| formula | space group | method | energy separation between the two highest valence bands [eV] |
|---|---|---|---|
| Pt5Ta4Ge5 | I-4 | r2SCAN meta-GGA | 0.08 |
| Sn2BaO3 | Pnn2 | r2SCAN meta-GGA | 0.61 |